Relaxed structures from a DFT study of Mg on Si's site at the Si core of the 30° Shockley partial in SiC (F-43m)

They can include metastable forms and reference structures, such as a clean host or a free molecule. Learned potentials proposed many of the starting structures, and made any amorphous part.

The defect in the perfect supercell (C288MgSi287, net moment 2 μB), relaxed in r2SCAN:
576
Lattice="16.0065 -15.0911 0 16.0065 15.0911 0 0 0 12.3218" pbc="T T T"
C 16.008 -13.204 0
Si 17.785 -12.577 0
C 12.449 -10.686 0
C 17.782 -10.692 0
Si 14.227 -10.059 0
Si 19.559 -10.065 0
C 8.892 -8.173 0
C 14.226 -8.174 0
C 19.555 -8.18 0.001
Si 10.67 -7.545 0
Si 16.004 -7.546 0
C 10.67 -5.659 0
C 16.003 -5.66 0
C 21.314 -5.664 0.013
Si 7.115 -5.031 0
Si 12.449 -5.032 0
Si 17.781 -5.032 0.001
C 7.115 -3.145 0
C 12.45 -3.146 0
C 17.784 -3.145 0
C 28.463 -3.135 -0.001
Si 3.559 -2.516 0
Si 8.893 -2.517 0
Si 14.229 -2.518 0
Si 19.565 -2.518 -0.001
C 3.558 -0.63 0
C 8.893 -0.632 0
C 14.229 -0.632 0
C 19.564 -0.63 0
C 24.893 -0.602 0.013
C 30.24 -0.624 0
Si 0.003 0.002 0.001
Si 5.336 -0.003 0
Si 10.672 -0.004 0
Si 16.007 -0.002 0
Si 21.344 -0.001 -0.001
C 5.335 1.882 0
C 10.671 1.882 0
C 16.007 1.885 0
C 21.342 1.887 0
C 26.678 1.896 0.001
Si 7.113 2.509 0.001
Si 12.45 2.508 0
Si 17.786 2.513 0
Si 23.12 2.519 0.001
Si 28.457 2.52 0
C 7.11 4.393 0
C 12.451 4.394 0
C 17.785 4.401 0
C 23.119 4.405 0
Si 8.887 5.021 0
Si 14.228 5.027 0
Si 19.564 5.029 0
Si 24.898 5.032 0
C 8.886 6.906 -0.001
C 14.228 6.916 -0.001
C 19.564 6.916 0
Si 10.668 7.506 0.008
Si 16.009 7.545 0
Si 21.343 7.546 0
C 16.012 9.432 0
C 21.343 9.432 0
Si 12.485 10.075 0.008
Si 17.791 10.061 0
C 17.788 11.947 0
Si 14.234 12.583 0
C 10.791 9.346 0.196
Si 15.117 -12.576 1.54
C 15.115 -10.69 1.54
C 20.451 -10.692 1.54
Si 11.559 -10.059 1.541
Si 16.893 -10.062 1.54
C 11.559 -8.173 1.54
C 16.891 -8.176 1.541
C 22.229 -8.177 1.539
Si 8.003 -7.545 1.54
Si 13.337 -7.546 1.54
Si 18.669 -7.547 1.541
C 8.003 -5.659 1.54
C 13.337 -5.66 1.54
C 18.663 -5.661 1.544
C 24.005 -5.662 1.541
Si 9.782 -5.031 1.54
Si 15.115 -5.032 1.54
Si 20.44 -5.032 1.544
C 4.448 -3.145 1.54
C 9.782 -3.145 1.54
C 15.117 -3.146 1.54
C 20.451 -3.145 1.541
C 25.788 -3.14 1.541
Si 6.226 -2.516 1.54
Si 11.561 -2.518 1.54
Si 16.896 -2.517 1.54
Si 22.233 -2.518 1.535
Si 27.567 -2.513 1.539
C 0.892 -0.628 1.541
C 6.226 -0.631 1.54
C 11.561 -0.632 1.54
C 16.896 -0.63 1.54
C 22.23 -0.628 1.541
C 27.567 -0.627 1.54
Si 2.67 0 1.54
Si 8.004 -0.003 1.54
Si 13.34 -0.004 1.54
Si 18.675 -0.002 1.54
Si 24.006 0.012 1.544
Si 29.346 0.002 1.539
C 2.668 1.886 1.54
C 8.003 1.882 1.541
C 13.34 1.882 1.54
C 18.674 1.886 1.54
C 24.006 1.897 1.544
C 29.345 1.888 1.54
Si 4.446 2.513 1.54
Si 9.781 2.509 1.54
Si 15.118 2.512 1.54
Si 20.453 2.514 1.54
Si 25.787 2.52 1.541
C 9.781 4.394 1.541
C 15.118 4.399 1.54
C 20.452 4.402 1.54
C 25.787 4.405 1.541
Si 6.223 5.028 1.539
Si 11.562 5.011 1.544
Si 16.897 5.029 1.54
Si 22.231 5.032 1.54
C 16.897 6.916 1.54
C 22.231 6.918 1.54
Si 8.001 7.543 1.539
Si 13.344 7.541 1.542
Si 18.676 7.545 1.54
C 18.677 9.431 1.54
Si 15.135 10.065 1.544
Si 20.456 10.061 1.54
C 15.123 11.949 1.541
Si 16.901 12.578 1.541
Si 25.774 -5.022 1.567
C 11.57 6.894 1.556
C 13.363 9.429 1.556
C 16.006 -13.205 3.08
Si 17.785 -12.576 3.08
C 12.448 -10.689 3.081
C 17.784 -10.691 3.08
Si 14.226 -10.061 3.081
Si 19.562 -10.062 3.08
C 8.891 -8.173 3.081
C 14.225 -8.175 3.081
C 19.561 -8.176 3.08
Si 10.67 -7.545 3.08
Si 16.003 -7.547 3.081
Si 21.34 -7.546 3.079
C 10.67 -5.66 3.08
C 16.001 -5.66 3.082
C 21.337 -5.66 3.081
Si 7.115 -5.031 3.08
Si 12.448 -5.032 3.08
Si 17.779 -5.031 3.082
Si 23.114 -5.03 3.079
C 7.115 -3.145 3.08
C 12.449 -3.146 3.08
C 17.783 -3.145 3.081
C 23.119 -3.144 3.08
C 28.458 -3.144 3.081
Si 3.56 -2.515 3.081
Si 8.893 -2.517 3.08
Si 14.228 -2.518 3.08
Si 19.563 -2.516 3.08
Si 24.895 -2.51 3.079
C 3.559 -0.629 3.081
C 8.893 -0.631 3.081
C 14.229 -0.632 3.08
C 19.562 -0.629 3.081
C 24.897 -0.625 3.081
C 30.235 -0.629 3.08
Si 0.001 0 3.08
Si 5.337 -0.001 3.081
Si 10.672 -0.004 3.08
Si 16.007 -0.003 3.08
Si 21.341 -0.001 3.08
Si 26.676 0.001 3.08
C 5.336 1.885 3.08
C 10.672 1.882 3.081
C 16.007 1.884 3.08
C 21.341 1.887 3.081
C 26.677 1.888 3.08
Si 7.114 2.513 3.08
Si 12.451 2.506 3.081
Si 17.786 2.513 3.08
Si 23.118 2.52 3.082
Si 28.455 2.516 3.08
C 7.114 4.399 3.08
C 12.453 4.392 3.084
C 17.785 4.4 3.08
C 23.118 4.406 3.082
Si 8.892 5.027 3.08
Si 14.23 5.025 3.081
Si 19.564 5.03 3.08
Si 24.898 5.032 3.081
C 8.892 6.914 3.081
C 14.232 6.913 3.082
C 19.564 6.916 3.08
Si 10.67 7.539 3.084
Si 16.011 7.544 3.081
Si 21.343 7.546 3.08
C 10.677 9.427 3.1
C 16.016 9.431 3.084
C 21.344 9.432 3.08
Si 12.454 10.063 3.084
Si 17.793 10.062 3.081
C 17.788 11.947 3.081
Si 14.23 12.577 3.08
Si 15.117 -12.576 4.621
C 15.116 -10.69 4.621
C 20.452 -10.691 4.621
Si 11.559 -10.061 4.621
Si 16.894 -10.062 4.621
C 11.558 -8.175 4.621
C 16.893 -8.175 4.621
C 22.23 -8.176 4.62
Si 8.003 -7.545 4.621
Si 13.336 -7.546 4.621
Si 18.672 -7.546 4.621
C 8.003 -5.659 4.621
C 13.336 -5.66 4.62
C 18.67 -5.66 4.62
C 24.005 -5.659 4.62
Si 9.782 -5.031 4.621
Si 15.113 -5.032 4.621
Si 20.449 -5.031 4.62
Si 25.779 -5.024 4.62
C 4.449 -3.144 4.621
C 9.782 -3.146 4.621
C 15.116 -3.146 4.62
C 20.451 -3.144 4.621
C 25.786 -3.141 4.621
Si 6.227 -2.516 4.621
Si 11.561 -2.518 4.62
Si 16.895 -2.516 4.62
Si 22.23 -2.515 4.62
Si 27.566 -2.514 4.621
C 0.891 -0.629 4.621
C 6.226 -0.63 4.621
C 11.561 -0.632 4.62
C 16.895 -0.63 4.62
C 22.23 -0.628 4.621
C 27.566 -0.628 4.621
Si 2.669 0 4.621
Si 8.004 -0.002 4.621
Si 13.34 -0.006 4.62
Si 18.674 -0.001 4.621
Si 24.008 0.003 4.621
Si 29.345 0 4.621
C 2.668 1.886 4.621
C 8.004 1.884 4.621
C 13.341 1.88 4.621
C 18.673 1.886 4.621
C 24.008 1.889 4.621
C 29.345 1.886 4.621
Si 4.446 2.514 4.621
Si 9.782 2.511 4.621
Si 15.119 2.511 4.621
Si 20.452 2.515 4.621
Si 25.787 2.516 4.621
C 9.783 4.398 4.621
C 15.119 4.398 4.621
C 20.452 4.402 4.621
C 25.787 4.403 4.621
Si 6.224 5.029 4.621
Si 11.561 5.023 4.621
Si 16.898 5.028 4.621
Si 22.23 5.033 4.621
C 11.564 6.91 4.621
C 16.899 6.915 4.621
C 22.23 6.919 4.621
Si 8.001 7.545 4.62
Si 13.341 7.543 4.621
Si 18.677 7.545 4.621
C 13.345 9.43 4.621
C 18.68 9.431 4.621
Si 15.124 10.062 4.621
Si 20.457 10.061 4.621
C 15.12 11.947 4.621
Si 16.899 12.577 4.621
C 10.677 9.427 6.141
C 16.006 -13.205 6.161
Si 17.785 -12.576 6.161
C 12.448 -10.689 6.161
C 17.784 -10.691 6.161
Si 14.226 -10.061 6.161
Si 19.562 -10.062 6.161
C 8.891 -8.173 6.16
C 14.225 -8.175 6.16
C 19.561 -8.176 6.161
Si 10.67 -7.545 6.161
Si 16.003 -7.547 6.16
Si 21.34 -7.546 6.162
C 10.67 -5.66 6.161
C 16.001 -5.66 6.16
C 21.337 -5.66 6.16
Si 7.115 -5.031 6.161
Si 12.448 -5.032 6.161
Si 17.779 -5.032 6.159
Si 23.114 -5.03 6.162
C 7.115 -3.145 6.161
C 12.449 -3.146 6.161
C 17.783 -3.145 6.16
C 23.119 -3.144 6.161
C 28.458 -3.144 6.161
Si 3.56 -2.515 6.161
Si 8.893 -2.517 6.161
Si 14.228 -2.518 6.161
Si 19.563 -2.516 6.161
Si 24.895 -2.51 6.162
C 3.559 -0.629 6.16
C 8.893 -0.631 6.16
C 14.229 -0.632 6.161
C 19.562 -0.629 6.16
C 24.897 -0.625 6.16
C 30.235 -0.629 6.161
Si 0.001 0 6.161
Si 5.337 -0.001 6.161
Si 10.672 -0.004 6.161
Si 16.007 -0.003 6.161
Si 21.341 -0.001 6.161
Si 26.676 0.001 6.162
C 5.336 1.885 6.161
C 10.672 1.882 6.16
C 16.007 1.884 6.161
C 21.341 1.887 6.16
C 26.677 1.888 6.161
Si 7.114 2.513 6.161
Si 12.451 2.506 6.16
Si 17.786 2.513 6.161
Si 23.118 2.52 6.159
Si 28.455 2.516 6.161
C 7.114 4.399 6.161
C 12.453 4.392 6.158
C 17.785 4.4 6.161
C 23.118 4.405 6.16
Si 8.892 5.027 6.161
Si 14.23 5.025 6.16
Si 19.564 5.03 6.161
Si 24.898 5.032 6.16
C 8.892 6.914 6.16
C 14.232 6.913 6.159
C 19.564 6.916 6.161
Si 10.67 7.539 6.157
Si 16.011 7.544 6.16
Si 21.343 7.546 6.161
C 16.016 9.431 6.157
C 21.344 9.432 6.161
Si 12.454 10.063 6.157
Si 17.793 10.062 6.16
C 17.788 11.947 6.16
Si 14.23 12.577 6.161
Si 15.117 -12.576 7.701
C 15.115 -10.69 7.701
C 20.451 -10.692 7.701
Si 11.559 -10.059 7.701
Si 16.893 -10.062 7.701
C 11.559 -8.173 7.701
C 16.891 -8.176 7.7
C 22.229 -8.177 7.702
Si 8.003 -7.545 7.701
Si 13.337 -7.546 7.701
Si 18.669 -7.547 7.7
C 8.003 -5.659 7.701
C 13.337 -5.66 7.701
C 18.663 -5.661 7.697
C 24.005 -5.662 7.7
Si 9.782 -5.031 7.701
Si 15.115 -5.032 7.701
Si 20.44 -5.032 7.697
Si 25.774 -5.021 7.674
C 4.448 -3.145 7.701
C 9.782 -3.145 7.701
C 15.117 -3.146 7.701
C 20.451 -3.145 7.7
C 25.788 -3.14 7.7
Si 6.226 -2.516 7.701
Si 11.561 -2.518 7.701
Si 16.896 -2.517 7.701
Si 22.233 -2.518 7.706
Si 27.567 -2.513 7.702
C 0.892 -0.628 7.7
C 6.226 -0.631 7.701
C 11.561 -0.632 7.701
C 16.896 -0.63 7.701
C 22.23 -0.628 7.7
C 27.567 -0.627 7.702
Si 2.67 0 7.701
Si 8.004 -0.003 7.701
Si 13.34 -0.004 7.701
Si 18.675 -0.002 7.702
Si 24.006 0.011 7.697
Si 29.346 0.002 7.702
C 2.668 1.886 7.701
C 8.003 1.882 7.7
C 13.34 1.882 7.701
C 18.674 1.886 7.701
C 24.006 1.897 7.697
C 29.345 1.888 7.701
Si 4.446 2.513 7.701
Si 9.781 2.509 7.701
Si 15.118 2.512 7.701
Si 20.453 2.514 7.701
Si 25.787 2.52 7.7
C 9.781 4.394 7.7
C 15.118 4.399 7.701
C 20.452 4.402 7.701
C 25.787 4.405 7.7
Si 6.223 5.028 7.702
Si 11.562 5.011 7.697
Si 16.897 5.029 7.701
Si 22.231 5.032 7.701
C 11.57 6.894 7.685
C 16.897 6.916 7.701
C 22.231 6.918 7.701
Si 8.001 7.543 7.702
Si 13.344 7.541 7.699
Si 18.676 7.545 7.701
C 13.363 9.429 7.685
C 18.678 9.431 7.701
Si 15.136 10.065 7.697
Si 20.456 10.061 7.701
C 15.123 11.949 7.701
Si 16.901 12.578 7.701
C 10.791 9.346 9.045
C 16.008 -13.204 9.241
Si 17.785 -12.577 9.241
C 12.449 -10.686 9.241
C 17.782 -10.692 9.241
Si 14.227 -10.059 9.241
Si 19.559 -10.065 9.242
C 8.892 -8.173 9.241
C 14.226 -8.174 9.241
C 19.555 -8.18 9.24
Si 21.333 -7.551 9.243
Si 10.67 -7.545 9.241
Si 16.004 -7.546 9.241
C 10.67 -5.659 9.241
C 16.003 -5.66 9.241
C 21.314 -5.664 9.228
Si 7.115 -5.031 9.241
Si 12.449 -5.032 9.241
Si 17.781 -5.032 9.241
Si 23.102 -5.044 9.25
C 7.115 -3.145 9.241
C 12.45 -3.146 9.241
C 17.784 -3.145 9.241
C 23.125 -3.148 9.243
C 28.463 -3.135 9.242
Si 3.559 -2.516 9.241
Si 8.893 -2.517 9.241
Si 14.229 -2.518 9.241
Si 19.565 -2.518 9.242
Si 24.905 -2.495 9.25
C 3.558 -0.63 9.241
C 8.893 -0.632 9.241
C 14.229 -0.632 9.241
C 19.564 -0.63 9.241
C 24.893 -0.602 9.229
C 30.24 -0.624 9.241
Si 0.003 0.002 9.241
Si 5.336 -0.003 9.241
Si 10.672 -0.004 9.241
Si 16.007 -0.002 9.242
Si 21.344 -0.001 9.242
Si 26.679 0.01 9.243
C 5.335 1.882 9.241
C 10.671 1.882 9.241
C 16.007 1.885 9.242
C 21.342 1.887 9.241
C 26.678 1.896 9.24
Si 7.113 2.509 9.241
Si 12.45 2.508 9.242
Si 17.786 2.513 9.242
Si 23.12 2.519 9.241
Si 28.457 2.52 9.242
C 7.11 4.393 9.241
C 12.451 4.394 9.241
C 17.785 4.401 9.242
C 23.119 4.405 9.241
Si 8.887 5.021 9.241
Si 14.228 5.027 9.241
Si 19.564 5.029 9.242
Si 24.898 5.032 9.241
C 8.886 6.906 9.242
C 14.228 6.916 9.242
C 19.564 6.916 9.242
Si 10.668 7.506 9.234
Si 16.009 7.545 9.241
Si 21.343 7.546 9.241
C 16.012 9.432 9.241
C 21.343 9.432 9.241
Si 12.485 10.075 9.233
Si 17.791 10.061 9.242
C 17.788 11.947 9.241
Si 14.234 12.583 9.242
Si 15.121 -12.569 10.782
C 15.118 -10.685 10.781
C 20.442 -10.704 10.781
Si 11.56 -10.059 10.782
Si 16.895 -10.06 10.781
C 11.559 -8.173 10.781
C 16.892 -8.175 10.781
C 22.204 -8.212 10.781
Si 23.974 -7.56 10.781
Si 8.003 -7.545 10.781
Si 13.337 -7.545 10.781
Si 18.67 -7.547 10.781
C 8.003 -5.659 10.781
C 13.337 -5.66 10.781
C 18.666 -5.662 10.781
C 23.839 -5.744 10.781
Si 9.782 -5.031 10.781
Si 15.115 -5.032 10.781
Si 20.446 -5.035 10.781
Mg 25.769 -5.018 10.782
C 4.448 -3.145 10.781
C 9.782 -3.145 10.781
C 15.117 -3.146 10.781
C 20.453 -3.146 10.781
C 25.81 -2.954 10.781
Si 6.226 -2.517 10.781
Si 11.561 -2.518 10.781
Si 16.896 -2.517 10.781
Si 22.236 -2.519 10.781
Si 27.568 -2.478 10.781
C 0.891 -0.629 10.781
C 6.225 -0.631 10.781
C 11.561 -0.632 10.781
C 16.896 -0.63 10.781
C 22.233 -0.629 10.781
C 27.592 -0.591 10.781
Si 2.668 -0.002 10.781
Si 8.004 -0.004 10.781
Si 13.34 -0.004 10.781
Si 18.676 -0.002 10.781
Si 24.011 0.007 10.782
Si 29.357 0.019 10.782
C 2.665 1.881 10.781
C 8.003 1.882 10.781
C 13.34 1.882 10.781
C 18.674 1.885 10.781
C 24.009 1.894 10.782
C 29.353 1.901 10.782
Si 4.442 2.507 10.781
Si 9.781 2.509 10.781
Si 15.118 2.512 10.781
Si 20.453 2.514 10.781
Si 25.788 2.52 10.782
C 9.78 4.394 10.781
C 15.117 4.4 10.781
C 20.453 4.401 10.781
C 25.788 4.406 10.781
Si 6.211 5.012 10.781
Si 11.56 5.018 10.781
Si 16.896 5.029 10.781
Si 22.231 5.032 10.782
C 11.561 6.907 10.782
C 16.896 6.916 10.781
C 22.231 6.918 10.781
Si 13.339 7.544 10.781
Si 18.676 7.545 10.781
C 13.347 9.433 10.781
C 18.678 9.431 10.781
Si 15.127 10.064 10.781
Si 20.455 10.06 10.781
C 15.122 11.949 10.781
Si 16.9 12.577 10.781
Si 21.333 -7.551 12.32
Si 23.102 -5.044 12.313
C 23.125 -3.148 12.32
Si 24.905 -2.495 12.313
Si 26.679 0.01 12.32
